DFT results

HSE06 predicts that a tantalum interstitial in monoclinic hafnium oxide (P2<sub>1</sub>/c) (M<sub>tot</sub> = 1 μ_B at q = -2, M<sub>tot</sub> = 0 μ_B at q = -3) (remark: one charge is never the lowest (negative U)) has a triple acceptor level (2-/3-) above E<sub>v</sub> of 5.52 eV and a triple acceptor level (2-/3-) below E<sub>c</sub> of 0.20 eV. LDA gives cerium-doped HfO<sub>2</sub> in the polar Pca2_1 phase, Ce on 12.5% of cation sites (fully relaxed, one Hf<sub>28</sub>Ce<sub>4</sub>O<sub>64</sub> special quasirandom structure (SQS), single-domain, x_1 along the long axis and x_3 along P, with P referenced to fluorite) (remark: not checked against measurements) a piezoelectric strain coefficient d<sub>33</sub> of -3.2 pm/V, a piezoelectric strain coefficient d<sub>31</sub> of -0.9 pm/V, a piezoelectric strain coefficient d<sub>32</sub> of -1.5 pm/V, a piezoelectric strain coefficient d<sub>15</sub> of -0.8 pm/V, a piezoelectric strain coefficient d<sub>24</sub> of 8.2 pm/V and an effective piezoelectric coefficient d33,f of a clamped film along c of -4.12 pm/V. HSE06-D3(BJ)//r2SCAN+rVV10 with a ωB97M-V cluster correction gives the etch step (*O)3Si(OH) + H2O(g) → (*O)2Si(OH)2 + *OH (H2O breaking the Si-O back bond, with a neighbouring group of the surface as the proton's relay) on hydroxylated (101) face of α-cristobalite (SiO<sub>2</sub>) bearing 4.9 Q³ silanols per nm² (1.63 nm² surface cell) (remark: r2SCAN+rVV10 missed its lab check on barriers; a higher saddle may lie on the way; a lower path may exist) an activation energy E<sub>a</sub> with respect to the adsorbed reactant state of 2.54 eV, a transition-state energy minus the sum of the isolated reactant energies of 1.84 eV and a reverse barrier of 1.24 eV. scalar-relativistic PBE0 predicts that an isolated pair of neutral Sb and Cs atoms (lowest electronic state found, relative to the separate atoms) (remark: not checked against measurements) has an energy relative to the separated atoms at R = 0.8 Å of 790.7 eV, an energy relative to the separated atoms at R = 0.9 Å of 506.7 eV, an energy relative to the separated atoms at R = 1 Å of 327.7 eV, an energy relative to the separated atoms at R = 1.1 Å of 217.8 eV, an energy relative to the separated atoms at R = 1.2 Å of 148.8 eV and an energy relative to the separated atoms at R = 1.3 Å of 103.7 eV. B2GP-PLYP-D3(BJ)//ωB97X-D3(BJ) predicts that F atom elimination from C<sub>2</sub>F<sub>3</sub>I upon gas-phase electron capture to leave the CFICF⁻ anion (parent molecule: trifluoroiodoethylene) (remark: not checked against measurements) has an E<sub>th</sub> (thermochemical, 0 K) of 2.69 eV. rev-vdW-DF2 gives the cleavage of adsorbed N<sub>2</sub>H<sub>4</sub> into 2 surface-bound NH<sub>2</sub> fragments on the (111) surface of rhodium already carrying 1.9 acetylacetonate groups per square nanometer (1.57 nm² cell, acac: acetylacetonate) (remark: not checked against measurements) an energy change of the surface reaction, each species adsorbed on its own of -0.87 eV. r2SCAN predicts that the substitutional Ti-Ti pair on Ru sites in ruthenium (P6<sub>3</sub>/mmc) (96-site cell, d<sub>pair</sub> = 2.81 Å, site-to-site distance 2.65 Å, 4 host neighbors in common) (remark: this method missed its lab check on indium's pairs in Cu and Ag) has a binding energy E<sub>b</sub> (positive values indicate an attractive interaction) of -0.263 eV. r2SCAN + a Boltzmann size-effect model predicts that Ge<sub>2</sub>LuNi<sub>2</sub> (I4/mmm) ((111) single crystal, transport along [1-10], fully diffuse surface scattering (p = 0)) (remark: not checked against measurements; its bulk resistivity comes from a calculation that missed its lab check) has a 295 K resistivity of a 5 nm-thick film of 41.8 μΩ cm, a 295 K resistivity of a 10 nm-thick film of 36.1 μΩ cm and a 295 K resistivity of a 20 nm-thick film of 33.1 μΩ cm. r2SCAN molecular dynamics gives one impact of a neutral 5 eV Ar atom on graphite (0001) (incidence angle 45° from the surface normal, impact parameters 2.00 and 1.01 Å to two top-layer C atoms, slab at 0 K, depth measured from the topmost host atom, positive inward) (remark: one trajectory, not a mean) a distance between the projectile and the closest atom at time 1.3 fs of 3.50 Å, a distance between the projectile and the closest atom at time 15.6 fs of 3.01 Å, a distance between the projectile and the closest atom at time 28.6 fs of 2.70 Å, a distance between the projectile and the closest atom at time 44.2 fs of 2.56 Å, a distance between the projectile and the closest atom at time 52 fs of 2.43 Å and a distance between the projectile and the closest atom at time 62.4 fs of 2.45 Å. LAK + Boltzmann transport with a constant mean free path predicts that As<sub>2</sub>Ni<sub>4</sub>Y (P4<sub>2</sub>/mnm) (DFT-r2SCAN optimised crystal structure) (remark: not checked against measurements) has a relative resistivity change in a transverse magnetic field (orbital effect, averaged over three axes, B times mean free path of 100 T nm) of 3.4 %, a relative resistivity change in a transverse magnetic field (orbital effect, averaged over three axes, B times mean free path of 1000 T nm) of 59 %, a longitudinal orbital magnetoresistance Δρ/ρ at Bℓ = 100 T nm, averaged over three axes of 1.7 % and a longitudinal orbital magnetoresistance Δρ/ρ at Bℓ = 1000 T nm, averaged over three axes of 25 %. HSE06 gives a vacancy of O next to a vacancy of O in rutile GeO2 (P42/mnm) (in its lowest form at each charge) (remark: not checked against measurements) a lowest eigenvalue of the elastic dipole tensor in charge state 0 (positive for lattice expansion) of -7.3 eV, a P<sub>2</sub> (q = 0), elastic dipole tensor eigenvalue with P<sub>1</sub> ≤ P<sub>2</sub> ≤ P<sub>3</sub> (positive for expansion) of 4.8 eV and a largest eigenvalue of the defect force-dipole tensor at charge 0 (positive when the defect expands the lattice) of 10.0 eV. LAK on r2SCAN geometries predicts that an O atom (bonded to 1 In, 1 Ga and 1 Zn; 3.06 Å from the defect) at interstitial H (charge -1; as H on metal; nearest metals Zn at 1.7 Å, Zn at 1.7 Å, Ga at 2.8 Å, Zn at 3.4 Å and Ga at 3.5 Å) in InGaZnO<sub>4</sub> (amorphous) (remark: such values missed their lab check; a learned potential made the glass; usually not the lowest form at this charge; includes a lasting rearrangement of the glass) has a ¹⁷O quadrupolar coupling constant C_Q of 5.14 MHz. PBE0-D3(BJ)//ωB97X-D3(BJ) predicts that the reactant complex of the gas-phase ligand exchange Ir(acac)(CO)2 + Al(CH3)3 → Ir(CH3)(CO)2 + Al(acac)(CH3)2 (singlet; acac: acetylacetonate) (remark: not checked against measurements) has an enthalpy change from the free reactants at 298 K of -46.5 kJ/mol. r2SCAN-D4//PBE0-D3(BJ) predicts that the gas-phase reaction SiF4(NMe3) → SiF4 + NMe3 (remark: not checked against measurements) has a BDE at 298 K of 52.6 kJ/mol. LAK on r2SCAN geometries predicts that an O atom (bonded to 1 In, 1 Ga and 2 Zn; 3.53 Å from the defect) at interstitial H (charge +1; as a hydroxyl; nearest metals Ga at 2.4 Å, Zn at 2.5 Å, Zn at 2.8 Å, Zn at 2.9 Å and Zn at 2.9 Å) in non-crystalline In–Ga–Zn oxide with [In]:[Ga]:[Zn] = 1:3:2 (remark: such values missed their lab check; a learned potential made the glass) has a ¹⁷O quadrupolar coupling constant C_Q of 1.99 MHz. harmonic transition-state theory on optB88-vdW//rev-vdW-DF2 predicts that the decomposition of CH<sub>2</sub>NH<sub>2</sub>* to CH<sub>2</sub>NH* and H* on the Sc/Si-terminated (010) surface of ScSi indexed with c < a < b (remark: the same calculation in rev-vdW-DF2 missed its lab check on barriers) has a log10(k<sub>f</sub>/s⁻¹) at 200 °C of 3.6, a log10(k<sub>f</sub>/s⁻¹) at 300 °C of 5.3, a log10(k<sub>f</sub>/s⁻¹) at 400 °C of 6.4 and a lg(k<sub>rev</sub>/s⁻¹) at 300 °C, site-normalised, unit coverages of 2.7.